Calculated properties

## ScO(OH) (Cmc2$_1$)
DD-r²SCANH results
DD-r2SCANH minimum direct gap minus fundamental gap: 0.00 eV

## BaTaO$_2$N (P4/mmm)
DD-r²SCANH with spin-orbit coupling results
DD-r2SCANH minimum direct gap minus fundamental gap: 0.00 eV

## AlVO$_4$ (P$\bar{1}$)
DD-r²SCANH results
DD-r2SCANH minimum direct gap minus fundamental gap: 0.04 eV

## MgMoO4·H2O (C2/c)
DD-r²SCANH with spin-orbit coupling results
DD-r2SCANH minimum direct gap minus fundamental gap: 0.01 eV

## kyawthuite (BiSbO$_4$) (C2/c)
DD-r²SCANH with spin-orbit coupling results
DD-r2SCANH minimum direct gap minus fundamental gap: 0.09 eV

## CuReO$_4$ (I$\bar{4}$)
DD-r²SCANH with spin-orbit coupling results
DD-r2SCANH minimum direct gap minus fundamental gap: 0.00 eV

## TaNbO$_2$N$_2$ (P$\bar{1}$)
DD-r²SCANH with spin-orbit coupling results
DD-r2SCANH minimum direct gap minus fundamental gap: 0.21 eV

## HfSnO3 (R-3)
DD-r²SCANH with spin-orbit coupling results
DD-r2SCANH minimum direct gap minus fundamental gap: 0.99 eV

## MgTeF$_6$ (R$\bar{3}$)
DD-r²SCANH with spin-orbit coupling results
DD-r2SCANH minimum direct gap minus fundamental gap: 0.02 eV

## CsMoO$_3$(OH) (P2$_1$/c)
DD-r²SCANH with spin-orbit coupling results
DD-r2SCANH minimum direct gap minus fundamental gap: 0.00 eV

## SnSi$_4$O(AsO$_4$)$_6$ (R$\bar{3}$)
DD-r²SCANH with spin-orbit coupling results
DD-r2SCANH minimum direct gap minus fundamental gap: 0.00 eV

## Ba$_2$BiInO$_6$ (R$\bar{3}$)
DD-r²SCANH with spin-orbit coupling results
DD-r2SCANH minimum direct gap minus fundamental gap: 0.00 eV

## Tl$_2$CdO$_2$Cl$_4$ (C2/m)
DD-r²SCANH with spin-orbit coupling results
DD-r2SCANH minimum direct gap minus fundamental gap: 0.27 eV

## RbSc(HPO$_3$)$_2$ (P$\bar{3}$m1)
DD-r²SCANH with spin-orbit coupling results
DD-r2SCANH minimum direct gap minus fundamental gap: 0.09 eV

## KCuSe (P6$_3$/mmc)
DD-r²SCANH with spin-orbit coupling results
DD-r2SCANH minimum direct gap minus fundamental gap: 0.00 eV

## MgW$_2$S$_7$ (C2)
DD-r²SCANH with spin-orbit coupling results
DD-r2SCANH minimum direct gap minus fundamental gap: 0.05 eV

## LaYAl$_2$O$_6$ (P2$_1$/m)
DD-r²SCANH with spin-orbit coupling results
DD-r2SCANH minimum direct gap minus fundamental gap: 0.01 eV

## LiSiBO$_4$ (C222$_1$)
DD-r²SCANH results
DD-r2SCANH minimum direct gap minus fundamental gap: 0.00 eV

## Rb$_4$MgCdO$_4$ (I222)
DD-r²SCANH with spin-orbit coupling results
DD-r2SCANH minimum direct gap minus fundamental gap: 0.09 eV

## Ag$_2$Si$_2$O$_5$ (Ccc2)
DD-r²SCANH with spin-orbit coupling results
DD-r2SCANH minimum direct gap minus fundamental gap: 0.46 eV

## BaP3 (C2/m)
DD-r²SCANH with spin-orbit coupling results
DD-r2SCANH minimum direct gap minus fundamental gap: 0.11 eV

## vacancy-ordered double perovskite Cs2TeCl6 (Fm-3m)
DD-r²SCANH with spin-orbit coupling results
DD-r2SCANH minimum direct gap minus fundamental gap: 0.24 eV

## LiYTiO$_4$ (Pnma)
DD-r²SCANH with spin-orbit coupling results
DD-r2SCANH minimum direct gap minus fundamental gap: 0.08 eV

## BaZrTeO$_6$ (P312)
DD-r²SCANH with spin-orbit coupling results
DD-r2SCANH minimum direct gap minus fundamental gap: 0.00 eV

## K$_2$NaAlP$_2$ (Ibam)
DD-r²SCANH results
DD-r2SCANH minimum direct gap minus fundamental gap: 0.29 eV

## RbAlO$_2$ (I$\bar{4}$2d)
DD-r²SCANH with spin-orbit coupling results
DD-r2SCANH minimum direct gap minus fundamental gap: 0.00 eV

## BaW$_2$S$_7$ (C2)
DD-r²SCANH with spin-orbit coupling results
DD-r2SCANH minimum direct gap minus fundamental gap: 0.00 eV

## Cs$_2$Mg$_2$(SO$_4$)$_3$ (P6$_3$)
DD-r²SCANH with spin-orbit coupling results
DD-r2SCANH minimum direct gap minus fundamental gap: 0.00 eV

## MgAl2O4 spinel (Fd-3m)
DD-r²SCANH results
DD-r2SCANH minimum direct gap minus fundamental gap: 0.01 eV

## Sr2HfO4 (Pbca)
DD-r²SCANH with spin-orbit coupling results
DD-r2SCANH minimum direct gap minus fundamental gap: 0.04 eV

## beta-Li$_2$TiO$_3$
DD-r²SCANH results
DD-r2SCANH minimum direct gap minus fundamental gap: 0.20 eV

## In(OH)$_3$ (R$\bar{3}$)
DD-r²SCANH with spin-orbit coupling results
DD-r2SCANH minimum direct gap minus fundamental gap: 0.13 eV